Calculated properties

Within ωB97M-V//ωB97X-D3(BJ), the product complex of the gas-phase protolysis Sb(N(CH3)2)3 + HCl → Sb(N(CH3)2)2Cl + HN(CH3)2 (singlet) (remark: not checked against measurements) is found to have an enthalpy minus the summed enthalpies of the isolated reactants, all at 298 K of -114.2 kJ/mol.
Within optB88-vdW on rev-vdW-DF2 geometries, an ordered monolayer of the thiol C10H5F17S (R-SH → RS* + ½ H2, R = 1H,1H,2H,2H-perfluorodecyl) on (111) face of bare nickel (remark: this kind of calculation missed its lab check) is found to have a packing density with the lowest energy per molecule among 2.4, 2.75 and 3.21 of 3.21 molecules/nm².
one Zr adatom at the triangular-microfaceted B step of the Ru(0001) surface was studied in transition-state theory on RPBE with PBEsol's prefactor (remark: the same calculation in r2SCAN+rVV10 missed its lab check on barriers), where its hop frequency per pathway on the terrace at 25 °C equals 2.9e+06 s⁻¹, its hop frequency per pathway on the terrace at 100 °C equals 4.7e+07 s⁻¹, its hop frequency per pathway on the terrace at 250 °C equals 1.1e+09 s⁻¹ and its hop frequency per pathway on the terrace at 400 °C equals 6.4e+09 s⁻¹.
Within ωB97M-V//ωB97X-D3(BJ), the gas-phase dissociation MgCp(CF3)⁻ → MgCp⁻ + CF3 (remark: not checked against measurements) is found to have a ΔE_diss(0 K) of 2.45 eV.
Within r2SCAN, zinc blende GaN co-doped with 33.3% Ca and 16.7% Nb on the cation sites (fully relaxed, single Ga24Ca16Nb8N48 SQS) (remark: not checked against measurements) is found to have a unit-cell dimension a of 4.807 Å.
A Ga atom (bonded to 5 O at 1.87 to 2.01 Å) in amorphous In-Ga-Zn oxide (In:Ga:Zn = 1:3:2) (defect-free, quenched sample 6) was studied in r2SCAN (remark: such values missed their lab check; a learned potential made the glass), where its ⁷¹Ga C_Q equals 9.2 MHz and its asymmetry parameter η of the electric field gradient tensor equals 0.80.
Within r2SCAN, Y at the Σ5 (001) twist grain boundary in fcc Cu (most stable site, one solute atom per 0.64 nm²) is found to have a shortest Y–Cu interatomic distance involving the solute of 2.75 Å, a net atomic charge of the Y solute (Bader) of 1.63 e and a Voronoi polyhedral volume of the Y solute atom of 15.6 Å3.
Within HSE06 ΔSCF on r²SCAN+rVV10 geometries, a surface Ga atom (bonded to 3 As, and to Cl of the adsorbate; 0.4 Å below the adsorbate-free surface's top heavy atom) beside reacted SiCl4 (split into Cl3Si (on As) and Cl (on Ga)) on bare In0.5Ga0.5As(110) (coverage 0.69 per nm²) (remark: its lab check passed, but had no case like this; the alloy is an ordered stand-in; other products may be lower) is found to have a Ga 2p3/2 CLS relative to the substrate component of 0.15 eV.
Within ωB97X-D3(BJ), an intermediate of the gas-phase ligand exchange RuOF4 + Al(CH3)2Cl → RuOClF3 + Al(CH3)2F (singlet, with both the old and the new bonds) is found to have an Al–F distance (bond formed in the reaction) of 1.76 Å and a Mayer bond order of the Al–F bond formed in the reaction of 0.66.
Si2Cl6 adsorbed on Si-terminated tetragonal MoSi2(112) precovered with 3.0 (Cp) per nm² (1.65 nm² cell) was studied in r²SCAN+rVV10//rev-vdW-DF2 (remark: the same calculation in rev-vdW-DF2 missed its lab check on clean surfaces; the search may have missed a lower arrangement of the layer; the clean surface's cell may differ in width), where its change in adsorption energy relative to the clean surface (positive = weaker binding) equals -0.03 eV.
Substitutional Sr on the Ga site (Sr_Ga) in hexagonal GaN (charge 0, spin 1/2, about Cs symmetry, nucleus: Sr with 5 N at 2.31 to 3.05 Å, part of the defect, 2.32 Å from the atom with the most spin) was studied in r²SCAN on HSE06 geometries (remark: the isotropic part lacks core polarization), where its a_iso(⁸⁷Sr) equals 1.91 MHz and its ⁸⁷Sr anisotropic hyperfine coupling b (A∥ = a + 2b) equals -13.5 MHz.
Within collision-limit rate theory on PBE0-D3(BJ)//ωB97X-D3(BJ), the exchange reaction Ta(CH3)4Cl(g) + Al(CH3)3(g) → Ta(CH3)5(g) + Al(CH3)2Cl(g) (remark: not checked against measurements; no saddle was found, and the real rate may be far lower) is found to have a log10 of the upper-bound bimolecular rate constant in cm³/(molecule·s) at 100 °C (high-pressure limit) of -11.6, a log10 of the upper-bound bimolecular rate constant in cm³/(molecule·s) at 200 °C (high-pressure limit) of -11.1, a log10 of the upper-bound bimolecular rate constant in cm³/(molecule·s) at 300 °C (high-pressure limit) of -10.7 and a log10 of the upper-bound bimolecular rate constant in cm³/(molecule·s) at 400 °C (high-pressure limit) of -10.4.
F/Rh(100) (adsorbate density 10.4 F nm⁻² (6/cell), lowest-energy position of the weakest-bound atom, remaining adsorbates on the surface) was studied in rev-vdW-DF2, where its lowest of three vibrational eigenfrequencies with only the F atom free to move equals 100 cm^-1, its frequency ν of the second stiffest of the three localized F modes with the host held fixed equals 277 cm^-1 and its wavenumber ν̃ of the highest of three localised fluorine vibrations in a static lattice equals 383 cm^-1.
Within r2SCAN, GaSb (space group F-43m) doped with S to 1.1×10²¹ cm⁻³ (6.25% substitution of Sb) (periodically arranged neutral impurities, cell dimensions from r2SCAN+rVV10 for the undoped crystal, no spin-orbit interaction) (remark: the same calculation in HSE06 missed its lab check; the mass is rough, as the band is strongly mixed; the sampled k-points may miss some valleys) is found to have an electron optical effective mass of 0.230 m₀ and a bare free-carrier plasmon energy of 2.57 eV.
the gas-phase ion-pair formation e⁻ + SeMe(tBu) → Se(tBu)⁻ + CH3⁺ + e⁻ was studied in ωB97M-V//ωB97X-D3(BJ) (remark: not checked against measurements), where its thermodynamic threshold (T = 0 K) equals 10.52 eV.
The reaction N2H4 → NHNH2* + H* (dissociative adsorption) on clean monoclinic HfO2 (-111) surface (simulation cell of area 1.31 nm²) was studied in RPBE//r²SCAN+rVV10 (remark: not checked against measurements), where its E_ads before reaction (negative = bound) equals -0.95 eV, its ΔE_rxn (separated reactants → product) equals -0.15 eV and its reaction energy from the separated reactants to the product, at the best site found equals -0.70 eV.
Within r²SCAN+rVV10, O-deficient orthorhombic Pca2_1 ZrO2 with uncompensated vacancies on 3.12% of the O sites ((111) film at -2% biaxial strain, Zr32O62 cell, lowest unconstrained path found for polarization reversal in 32 formula units) (remark: not checked against measurements; the path passes a structure below both polar states; a path that begins at a vacancy wasn't tried) is found to have an activation barrier for ferroelectric switching of 21.1 meV per formula unit.
Within rev-vdW-DF2, a bilayer of WSSe (S-W-Se from the bottom) on WSSe (Se-W-S from the bottom) sliding from AbA BcB to AbA CaC stacking (with +4% biaxial strain applied, stacking notation starts at the bottom, capitals mark anions) (remark: not checked against measurements; sensitive to the choice of valence shells) is found to have an interlayer binding energy of 21.86 meV Å⁻², a sliding activation barrier E_a of 19.01 meV per unit cell, a barrier height per unit area along the sliding path of 1.941 meV Å⁻² and a maximum shear stress along the interlayer sliding path of 506 MPa.
Within r²SCAN+rVV10, a shorted capacitor with a tetragonal PbTiO3 (001) ferroelectric layer (P4mm) on SrRuO3(001) with SrO termination and under Pd(001) (17 cation planes thick, ending in TiO2, cubic perovskite SrRuO3 and fcc Pd strained to fit the film, abrupt single-domain model) (remark: not checked against measurements) is found to have an energy difference between the two polarisation directions (upward minus downward) of 0.42 J m⁻².
Within HSE06, a Ge vacancy with added 4 H near the interface of pseudomorphic Si0.5Ge0.5 on Si(001) (at a depth of 3.5 Å in the Si0.5Ge0.5 from interface 1) (remark: one site in one model; a nearby site is lower; a lower state of another sort isn't counted; not checked against measurements) is found to have a binding energy (positive if bound) relative to 4 separate atoms of interstitial H 8.1 Å into the Si0.5Ge0.5 (Fermi level at the VBM of Si0.5Ge0.5) of 7.18 eV.
The reaction Si-O + NH3 → Si-NH2 + H-O of one molecule with one Si-O bond in La2Si2O7 glass (for cleavage of one typical Si–O bond of length 1.71 Å, Si center bound to 4 O, departing O bound to 2 Si and 1 La, angles at O of 88° and 127° to the bond) was studied in PBE0-D3(BJ) on r²SCAN+rVV10 geometries (remark: barely checked against measurements; a learned potential made the glass; other bonds change too; probably about 0.2 eV too low, to judge by coupled cluster on molecules; the search is unsure in glasses with a metal; the highest of 2 saddles; includes a lasting rearrangement of the glass; a higher saddle may lie on the way), where its transition state energy E_TS (referenced to the free gas and pristine glass) equals 2.16 eV.
gaseous SiF3(iPr-amd) (name: (N,N'-diisopropylacetamidinato)trifluorosilane) was studied in ωB97X-D3(BJ), where its minimum bond angle θ(F–Si–N) equals 92 deg, its largest ∠F–Si–N equals 164 deg and its angle N-Si-N equals 68 deg.
the reaction SiH3Cl* → SiH2Cl* + H* on Ni/Si-terminated NiSi(111) precovered with 6.9 Cl per nm² (1.16 nm² cell) was studied in RPBE//rev-vdW-DF2 (remark: any barrier to entering the layer is left out), where its E_TS relative to the gas-phase reactant equals 1.37 eV.
An ordered monolayer of the thiol C6HF5S (R-SH → RS* + H*, R = pentafluorophenyl, H* on a surface anion) on bare (-111)-oriented monoclinic ZrO2 surface was studied in BEEF-vdW on rev-vdW-DF2 geometries (remark: not checked against measurements; a small difference, which magnifies errors), where its reaction energy per additional molecule as coverage goes from 2.25 to 3.38 nm⁻² (negative if favourable) equals -0.2 eV.
Within LDA, K-doped perovskite CaTiO3 with 1 V_O (2 K_Ca per 8 f.u.) (most stable of the arrangements considered, mechanically free, symmetry Pm, pseudocubic a, b, c from shortest to longest) (remark: not checked against measurements; the perovskite cell's tilts and polarity may come from its cation order) is found to have a mean metal–anion–metal bridging angle between octahedra of 158.7 deg.
the aqueous cleavage of the Ti-O bond of Ti(OH)3-OTi(OH)3 (a cluster model of TiO2) by H3PO4 (no further explicit waters, etchant at 1 mol/L, a path on which the metal first binds the new group) was studied in LC-ωPBE-D3(BJ)/SMD//B3LYP-D4 (remark: this method missed its lab check; includes the metal's uptake of water; the metal may hold too few waters; forms with a further bridge, which can be much lower, were left out), where its relative Gibbs energy of the post-reaction complex (25 °C, separated reactants as zero) equals -10.4 kJ/mol.
The band of the Si-O stretch of OH bonded to Hf and Si (one mode per cell) at the reacting site after the step O-HfCl3* + O → O-HfOCl2* + Cl (earlier: HfCl4 binds at O-H and loses Cl as HCl) on α-cristobalite SiO2(101) with 4.9 single silanols per nm² (1.6 nm² cell) was studied in rev-vdW-DF2 (remark: the product may have lower forms), where its d_avg of the bonds involved in the stretching mode equals 1.699 Å.
Within RPBE on r²SCAN geometries, the recoil ejection of F from the surface of initially bare Mo(100), then modified (added F: 10.1 per nm²) (kick along the outward normal to the F atom, which has 2 F-Mo bonds to the surface and is outermost, 0.79 nm² cell at 0 K) (remark: the same calculation in r2SCAN missed its lab check on differences between elements' cohesive energies) is found to have an energy cost of removing a neutral fluorine atom with all atomic positions fixed of 5.00 eV.
An ordered monolayer of the thiol C8H18S (R-SH → RS* + H*, R = octyl, H* on a surface anion) on bare tetragonal SrTiO3(001), TiO2-ended (4.95 molecules per nm², 3 per cell) was studied in r²SCAN+rVV10 on rev-vdW-DF2 geometries (remark: this kind of calculation missed its lab check; such changes were mostly too negative; protons moved, so the layer isn't quite the equation's product), where its surface-dipole contribution to the work function change on coating (vacuum-level step, no band bending) equals -0.15 eV.
Within r2SCAN, substitutional C on an Si site at the coincidence interface between tetragonal MoSi2(110) and TiN(001) (1 solute per 1.06 nm², 6:12 surface unit cell match, twist angle 1.7°, TiN strain 2.7% and -3.8%) (remark: this method missed its lab check; an idealized interface, with no sites tried inside the TiN) is found to have a Δ(2γ_int) per solute atom in the Rice-Wang model, solute on the MoSi2 fracture surface (negative = embrittling) of 0.64 eV and a shift in the work of separation per unit interface area due to segregation, for cleavage leaving the solute on MoSi2 of 0.10 J m⁻².
Within HISS, substitutional Mo on the Al site (Mo_Al) in 2H-AlN (M_tot = 2 μ_B at q = +1, M_tot = 1 μ_B at q = 0) (remark: the spin is unsure) is found to have a mass-weighted lattice relaxation ΔQ between the +1 and 0 charge states of 1.74 amu^½ Å and a maximum atomic displacement between charge states +1 and 0 of 0.15 Å.
Within HSE06, substitutional Ca on the La site (Ca_La) in rhombohedral LaAlO3 (lowest formation energy configuration for each q) (remark: rough, as the host's stress is far from linear; the supercell may bias an open shell's anisotropy; not checked against measurements) is found to have an ε(+1/0) − E_VBM at ΔV/V = -1.5% (hydrostatic) of 0.122 eV, an ε(+1/0) − E_VBM at ΔV/V = +1.5% (hydrostatic) of 0.139 eV, a Fermi level above E_V at which the stable charge state changes between +1 and 0, with +2% biaxial strain in the (001) plane of 0.142 eV and a CTL (+1/0) from the valence band edge at -1% strain, [100] uniaxial loading, most favourable orientation of 0.040 eV.